| crystal | space group | case | method | remark | result | experiment |
|---|---|---|---|---|---|---|
| Pb7S5Se2 | P-1 | Bi substituting for Pb (site 1 of 4), 1 in 14 | r²SCAN | - | cell parameter a 4.259 Å; cell length b 9.514 Å; cell length c 10.46 Å; average bond length at the dopant site (6 nearest neighbors) 2.908 Å; ΔV_atom/V_atom -0.182 % | - |
| C1 Mg2 | No. 225 | Pb-on-Mg substitution (Pb_Mg), 1 out of 32 | PBEsol | - | cell parameter a 5.473 Å; average bond length at the dopant site (4 nearest neighbors) 2.589 Å; ΔV_atom/V_atom 2.747 % | - |
| Ni4 P2 Ti1 | No. 136 | Te-on-P substitution (Te_P), 1 out of 8 | r²SCAN | - | cell parameter a 6.849 Å; cell length c 3.565 Å; average bond length at the dopant site (6 nearest neighbors) 2.424 Å; ΔV_atom/V_atom 3.710 % | - |
| Mo7 Ti1 | No. 123 | - | r²SCAN | - | cell parameter a 4.450 Å; cell length c 6.301 Å | - |
| XA-type Mn2CoGa | - | Ag-on-Mn substitution (Ag_Mn) (next to 4 Co and 4 Mn), 1 out of 16 | PBEsol | doubtful | cell parameter a 5.708 Å; average bond length at the dopant site (8 nearest neighbors) 2.541 Å; ΔV_atom/V_atom 2.353 % | - |
| hcp Al | No. 194 | substitutional Co (Co_Al), 1 out of 36 | r²SCAN | - | cell parameter a 2.786 Å; cell length c 4.652 Å; average bond length at the dopant site (12 nearest neighbors) 2.731 Å; ΔV_atom/V_atom -2.065 % | - |
| Mg2Si | Fm-3m | - | r²SCAN | - | cell parameter a 6.338 Å | a = 6.34 Å (300 K) |
| Al2 Au4 Sr3 | No. 12 | - | r²SCAN | - | cell parameter a 11.64 Å; cell length b 4.599 Å; cell length c 9.063 Å | - |